{"formula": "InGaZnO4 (amorphous, low density, 5.53 g/cm³)", "case": "O atom (bonded to 2 In, 1 Ga and 1 Zn; 3.11 Å from the defect) at an O vacancy (charge +2; the missing O was bonded to 2 In and 2 Zn; nearest metals In at 2.0 Å, Zn at 2.5 Å, In at 2.6 Å, Zn at 3.1 Å and Zn at 3.3 Å)", "xc": "LAK on r2SCAN geometries", "remark": "such values missed their lab check; a learned potential made the glass; includes a lasting rearrangement of the glass", "quadrupole coupling C_Q of ¹⁷O [MHz]": -3.11}
{"formula": "In-Zn-O in the amorphous phase (In:Zn at. ratio 2:1)", "case": "O atom (bonded to 4 In; 3.16 Å from the defect) at an O vacancy (charge +2; the missing O was bonded to 4 In; nearest metals In at 2.0 Å, In at 2.1 Å, In at 2.3 Å, In at 2.6 Å and In at 3.4 Å)", "xc": "HSE06 on r2SCAN geometries", "remark": "such values missed their lab check; a learned potential made the glass", "quadrupole coupling C_Q of ¹⁷O [MHz]": -2.21}
{"formula": "In-Zn-O in the amorphous phase (In:Zn at. ratio 1:1)", "case": "O atom (bonded to 1 In and 3 Zn at 1.94 to 2.28 Å), pristine structure from quench run 4", "xc": "r2SCAN with semicore states", "remark": "such values missed their lab check; a learned potential made the glass", "quadrupole coupling C_Q of ¹⁷O [MHz]": -1.65}
{"formula": "a-InGaZnO (In:Ga:Zn = 4:2:3)", "case": "O atom (bonded to 3 In and 1 Zn at 2.02 to 2.25 Å), pristine structure from quench run 4", "xc": "LAK on r2SCAN geometries", "remark": "such values missed their lab check; a learned potential made the glass", "quadrupole coupling C_Q of ¹⁷O [MHz]": 1.61}
{"formula": "In-Zn-O in the amorphous phase (In:Zn at. ratio 1:3)", "case": "O atom (bonded to 1 In and 3 Zn; 2.72 Å from the defect) at an O vacancy (charge +2; the missing O was bonded to 1 In and 3 Zn; nearest metals Zn at 2.1 Å, In at 2.2 Å, Zn at 2.3 Å, Zn at 2.4 Å and In at 3.4 Å)", "xc": "r²SCAN", "remark": "such values missed their lab check; a learned potential made the glass; includes a lasting rearrangement of the glass", "quadrupole coupling C_Q of ¹⁷O [MHz]": 3.50, "field-gradient asymmetry η": 0.33}
{"formula": "a-InGaZnO (In:Ga:Zn = 3:1:1)", "case": "O atom (of a hydroxyl; neighbours In at 2.24 Å (which has 5 O), In at 2.33 Å (6 O), In at 2.37 Å (6 O), Zn at 2.49 Å (5 O); H at 0.972 Å; 0.97 Å from the defect) at interstitial H (charge +1; as a hydroxyl; nearest metals Zn at 2.5 Å, In at 2.7 Å, Zn at 2.7 Å, In at 2.8 Å and Zn at 2.8 Å)", "xc": "r²SCAN", "remark": "such values missed their lab check; a learned potential made the glass", "quadrupole coupling C_Q of ¹⁷O [MHz]": -6.94, "field-gradient asymmetry η": 0.21}
{"formula": "a-InGaZnO (In:Ga:Zn = 5:1:6)", "case": "O atom (bonded to 2 In and 2 Zn; 2.87 Å from the defect) at interstitial H (charge -1; as H on metal; nearest metals In at 1.8 Å, Zn at 2.2 Å, Zn at 2.5 Å, Zn at 3.2 Å and In at 3.3 Å)", "xc": "LAK on r2SCAN geometries", "remark": "such values missed their lab check; a learned potential made the glass; usually not the lowest form at this charge; the sign means little, as η is near 1", "quadrupole coupling C_Q of ¹⁷O [MHz]": 2.89}
{"formula": "amorphous In-Ga-Zn oxide (In:Ga:Zn = 1:2:1)", "case": "O atom (bonded to 2 Ga and 1 Zn at 1.91 to 1.98 Å), defect-free, quenched sample 1", "xc": "r2SCAN with semicore states", "remark": "such values missed their lab check; a learned potential made the glass", "quadrupole coupling C_Q of ¹⁷O [MHz]": 3.50}
{"formula": "a-InGaZnO (In:Ga:Zn = 1:3:6)", "case": "O atom (bonded to 2 Ga and 2 Zn at 1.90 to 2.21 Å), pristine structure from quench run 4", "xc": "r²SCAN", "remark": "such values missed their lab check; a learned potential made the glass", "quadrupole coupling C_Q of ¹⁷O [MHz]": 4.19, "field-gradient asymmetry η": 0.67}
{"formula": "amorphous In-Ga-Zn oxide (In:Ga:Zn = 2:2:1)", "case": "O atom (bonded to 3 In and 1 Ga; 3.67 Å from the defect) at interstitial H (charge +1; as a hydroxyl; nearest metals Ga at 2.3 Å, Ga at 2.5 Å, Ga at 2.6 Å, In at 2.7 Å and In at 3.5 Å)", "xc": "LAK on r2SCAN geometries", "remark": "such values missed their lab check; a learned potential made the glass; includes a lasting rearrangement of the glass", "quadrupole coupling C_Q of ¹⁷O [MHz]": -3.23}
{"formula": "a-InGaZnO (In:Ga:Zn = 4:1:1)", "case": "O atom (bonded to 3 In at 2.06 to 2.09 Å), pristine structure from quench run 3", "xc": "LAK on r2SCAN geometries", "remark": "such values missed their lab check; a learned potential made the glass", "quadrupole coupling C_Q of ¹⁷O [MHz]": 4.68}
{"formula": "amorphous Ga2O3", "case": "O atom (bonded to 3 Ga at 1.84 to 1.90 Å) (the higher in coupling of 2 such), pristine structure from quench run 1", "xc": "LAK on r2SCAN geometries", "remark": "such values missed their lab check; a learned potential made the glass", "quadrupole coupling C_Q of ¹⁷O [MHz]": 5.07}
{"formula": "a-InGaZnO (In:Ga:Zn = 1:3:2)", "case": "O atom (of a hydroxyl; neighbours Zn at 2.00 Å (which has 4 O), Zn at 2.06 Å (4 O), In at 2.26 Å (5 O); H at 1.000 Å; 1.0 Å from the defect) at interstitial H (charge +1; as a hydroxyl; nearest metals Zn at 2.5 Å, In at 2.5 Å, Ga at 2.5 Å, Zn at 2.6 Å and In at 2.7 Å)", "xc": "LAK on r2SCAN geometries", "remark": "such values missed their lab check; a learned potential made the glass", "quadrupole coupling C_Q of ¹⁷O [MHz]": -3.07, "field-gradient asymmetry η": 0.68}
{"formula": "amorphous In2O3", "case": "O atom (bonded to 4 In; 3.30 Å from the defect) at interstitial H (charge -1; as H on metal; nearest metals In at 1.9 Å, In at 1.9 Å, In at 2.6 Å, In at 2.6 Å and In at 3.8 Å)", "xc": "HSE06 on r2SCAN geometries", "remark": "such values missed their lab check; a learned potential made the glass; usually not the lowest form at this charge", "quadrupole coupling C_Q of ¹⁷O [MHz]": 1.32}
{"formula": "a-InGaZnO (In:Ga:Zn = 3:1:2)", "case": "O atom (bonded to 2 In and 1 Ga; 3.16 Å from the defect) at interstitial H (charge +1; as a hydroxyl; nearest metals In at 2.6 Å, In at 2.6 Å, In at 2.7 Å, In at 3.1 Å and In at 3.3 Å)", "xc": "r²SCAN", "remark": "such values missed their lab check; a learned potential made the glass", "quadrupole coupling C_Q of ¹⁷O [MHz]": 6.85, "field-gradient asymmetry η": 0.41}
{"formula": "a-InGaZnO (In:Ga:Zn = 1:1:2)", "case": "O atom (bonded to 2 In and 2 Zn; 3.59 Å from the defect) at an O vacancy (charge 0; the missing O was bonded to 2 In and 2 Zn; nearest metals Zn at 1.7 Å, In at 2.0 Å, In at 2.1 Å, Zn at 2.4 Å and In at 3.2 Å)", "xc": "LAK on r2SCAN geometries", "remark": "such values missed their lab check; a learned potential made the glass", "quadrupole coupling C_Q of ¹⁷O [MHz]": -1.97}
{"formula": "a-InGaZnO (In:Ga:Zn = 1:4:1)", "case": "O atom (bonded to 1 In, 1 Ga and 2 Zn; 3.33 Å from the defect) at an O vacancy (charge 0; the missing O was bonded to 1 In and 1 Ga; nearest metals Ga at 1.6 Å, In at 1.7 Å, Ga at 2.8 Å, Zn at 3.0 Å and Ga at 3.7 Å)", "xc": "r²SCAN", "remark": "such values missed their lab check; a learned potential made the glass", "quadrupole coupling C_Q of ¹⁷O [MHz]": -2.67, "field-gradient asymmetry η": 0.47}
{"formula": "amorphous In-Ga oxide (In:Ga = 3:1)", "case": "O atom (neighbours Ga at 1.84 Å (which has 4 O), In at 2.10 Å (6 O), In at 2.17 Å (6 O); 2.51 Å from the defect) at an O vacancy (charge 0; the missing O was bonded to 1 In and 2 Ga; nearest metals Ga at 1.5 Å, In at 1.9 Å, Ga at 2.4 Å, Ga at 2.7 Å and Ga at 3.5 Å)", "xc": "LAK on r2SCAN geometries", "remark": "such values missed their lab check; a learned potential made the glass", "quadrupole coupling C_Q of ¹⁷O [MHz]": 4.58, "field-gradient asymmetry η": 0.43}
{"formula": "Ga-Zn-O in the amorphous phase (Ga:Zn at. ratio 2:1)", "case": "O atom (bonded to 1 Ga and 3 Zn; 3.85 Å from the defect) at interstitial H (charge -1; as a hydroxyl; nearest metals Zn at 2.6 Å, Zn at 2.6 Å, Zn at 2.6 Å, Zn at 2.7 Å and Zn at 2.7 Å)", "xc": "r²SCAN", "remark": "such values missed their lab check; a learned potential made the glass; metals trap two of the electrons, and in HSE06 such forms are almost never as stable as charge +1; includes a lasting rearrangement of the glass", "quadrupole coupling C_Q of ¹⁷O [MHz]": 3.88, "field-gradient asymmetry η": 0.71}
{"formula": "amorphous In-Ga-Zn oxide (In:Ga:Zn = 1:1:4)", "case": "O atom (bonded to 1 In, 1 Ga and 1 Zn; 3.67 Å from the defect) at an O vacancy (charge 0; the missing O was bonded to 4 Zn; nearest metals Zn at 1.7 Å, Zn at 1.8 Å, Zn at 2.0 Å, Zn at 2.1 Å and Zn at 2.8 Å)", "xc": "HSE06 on r2SCAN geometries", "remark": "such values missed their lab check; a learned potential made the glass; the sign means little, as η is near 1", "quadrupole coupling C_Q of ¹⁷O [MHz]": 4.46}
{"formula": "amorphous In-Ga oxide (In:Ga = 1:1)", "case": "O atom (bonded to 1 In and 2 Ga; 2.90 Å from the defect) at interstitial H (charge +1; as a hydroxyl; nearest metals Ga at 2.4 Å, Ga at 2.5 Å, In at 2.5 Å, In at 2.6 Å and Ga at 3.1 Å)", "xc": "LAK on r2SCAN geometries", "remark": "such values missed their lab check; a learned potential made the glass", "quadrupole coupling C_Q of ¹⁷O [MHz]": 4.79}
{"formula": "a-InGaZnO (In:Ga:Zn = 2:1:1)", "case": "O atom (bonded to 2 In and 1 Ga; 2.91 Å from the defect) at interstitial H (charge -1; as H on metal; nearest metals Zn at 1.7 Å, Zn at 1.7 Å, In at 2.5 Å, Ga at 3.0 Å and Zn at 3.2 Å)", "xc": "HSE06 on r2SCAN geometries", "remark": "such values missed their lab check; a learned potential made the glass; usually not the lowest form at this charge", "quadrupole coupling C_Q of ¹⁷O [MHz]": 4.25}
{"formula": "In-Ga-O in the amorphous phase (In:Ga at. ratio 1:5)", "case": "O atom (bonded to 2 In and 1 Ga; 3.86 Å from the defect) at an O vacancy holding two H (charge +2; as one H on metal and a hydroxyl; the missing O was bonded to 1 In and 3 Ga; nearest metals Ga at 1.9 Å, Ga at 2.2 Å, Ga at 2.3 Å, In at 2.5 Å and Ga at 3.6 Å)", "xc": "LAK on r2SCAN geometries", "remark": "such values missed their lab check; a learned potential made the glass", "quadrupole coupling C_Q of ¹⁷O [MHz]": 5.23}